Simulation summary

Calculations on Sn2GeAs4 (P-421m, tetragonal) (non-spin-polarized) with r2SCAN+rVV10 yield a calculated band gap of 0.00 eV.
With HSE, we obtain for SrYAlTiO6 (P21, monoclinic) a calculated band gap of 3.60 eV.
As measured, Mg2SiO4 (forsterite, Pnma) has a band gap of 8.7 eV (300 K, normal-incidence specular reflectance). Calculations on gamma-magnesium orthosilicate with GW (G₀W₀@r2SCAN) yield a calculated band gap of 8.64 eV.
Calculations on Cd2Zn5Fe2S10 (P21, monoclinic) with HSE yield a calculated band gap of 1.39 eV.
With r²SCAN, we obtain for Ni3Cu (Pm-3m) a calculated band gap of 0.00 eV.
With HSE, we obtain for ThScAu2InSn (P3m1, trigonal) a calculated band gap of 0.00 eV.
Calculations on KNbMoO6 (Cc) with HSE yield a calculated band gap of 4.13 eV.
Calculations on Cs2NiFeO4 (P21/c, monoclinic) with r2SCAN+U yield a calculated band gap of 1.95 eV.
With HSE, we obtain for K9SrMo5TcO24 (P1) a calculated band gap of 4.10 eV.
With r²SCAN, we obtain for ZrTi2Nb2N5 (R-3m, rhombohedral) a calculated band gap of 0.00 eV.
With HSE, we obtain for RbNa(NO3)2 (Pc, monoclinic) a calculated band gap of 5.22 eV.
Calculations on AlHfO2(BO3) (C2/c, monoclinic) with r²SCAN yield a calculated band gap of 5.40 eV.
Calculations on Co3IrPt2 (P4/mmm, tetragonal) with r²SCAN yield a calculated band gap of 0.00 eV.
Calculations on CaMg9V5O15 (Cm, monoclinic) with r2SCAN+U yield a calculated band gap of 2.22 eV.
Calculations on La3NiAlSe7 (P63, hexagonal) with HSE yield a calculated band gap of 2.43 eV.
Calculations on La2FeS4 (Pbam, orthorhombic) with r2SCAN+rVV10 yield a calculated band gap of 0.30 eV.